Simulation summary

compound	space group	theory	result
Hf4N3	C2/m	DFT (r2SCAN)	interband ε_2 at 3 eV 8.6; interband ε_2 at 5 eV 8.2
Na2SrUF8	I-4m2	r2SCAN+U	number of 6d electrons per uranium atom in filled states 1.1; band center ε_6d − E_VBM of occupied U states -5.49 eV; number of 5f electrons per uranium atom in filled states 2.6; band center ε_5f − E_VBM of occupied U states -1.06 eV; number of 2p electrons per fluorine atom in filled states 5.6; band center ε_2p − E_VBM of occupied F states -4.43 eV
YAgAs2	Pnma	DFT (r2SCAN)	main component V_zz of the EFG tensor at Y 4.39 ×10²¹ V/m²; yttrium electric field gradient (EFG) asymmetry parameter 0.15; main component V_zz of the EFG tensor at Ag 0.32 ×10²¹ V/m²; silver electric field gradient (EFG) asymmetry parameter 0.41
Au2GeBi2	P-1	DFT (r2SCAN)	number of 6s electrons per bismuth atom in filled states 1.9; bismuth 6s band centre (filled states only, Fermi level at zero) -10.92 eV; number of 6p electrons per bismuth atom in filled states 3.1; bismuth 6p band centre (filled states only, Fermi level at zero) -3.01 eV
La2RhSn6	Amm2	DFT (r2SCAN)	total DOS at the Fermi energy calculated with SOC 0.45 per eV per atom
Pt2O3	Cmmm	DFT (r2SCAN)	interband ε_2 at 3 eV 9.5; interband ε_2 at 5 eV 4.4
Nb2CSe2	R-3m	r2SCAN+rVV10	resistivity–mean free path product along the worst axis 175 ×10⁻¹⁶ Ω m²
GdYRu2Si4	Pm	DFT (r2SCAN)	main component V_zz of the EFG tensor at Gd 2.68 ×10²¹ V/m²; gadolinium electric field gradient (EFG) asymmetry parameter 0.16; unsigned quadrupole coupling constant (QCC) of Gd 82.2 MHz; highest Gd NQR frequency 41.3 MHz; main component V_zz of the EFG tensor at Y 1.47 ×10²¹ V/m²; yttrium electric field gradient (EFG) asymmetry parameter 0.68